{"formula": "Sr2CuO2Br", "sg": "R-3m, No. 166", "xc": "PBEsol", "calculated band-gap energy [eV]": 2.4}
{"formula": "ordered KTe0.5Se1.5", "sg": "Cc, No. 9", "case": "at the lattice parameters of K2TeS3", "xc": "PBEsol", "calculated band-gap energy [eV]": 1.8}
{"formula": "ordered MgS0.2Te0.8", "sg": "I-4m2, No. 119", "xc": "PBEsol", "single-crystal elastic constant C13 [GPa]": 34.61, "single-crystal elastic constant C33 [GPa]": 42.67, "single-crystal elastic constant C44 [GPa]": 17.03, "Poisson's ratio from the Hill-averaged bulk and shear moduli": 0.359, "longitudinal sound velocity v_l (polycrystalline) [km s⁻¹]": 3.936, "transverse elastic wave velocity in the polycrystal [km s⁻¹]": 1.843}
{"formula": "La2Ir2Au", "sg": "Immm, No. 71", "xc": "HSE03", "density of states N(E) averaged over approximately E_F ± 0.2 eV [states/eV per atom]": 0.547}